Task: estimate the hybrid DFT (HSE06) result for tetragonal Mo1 Nb2 Ru1 (space group P4/mmm, tetragonal) (remark: doubtful: it includes the strain energy of another functional's geometry).
Answer: formation energy per atom -0.37 eV per atom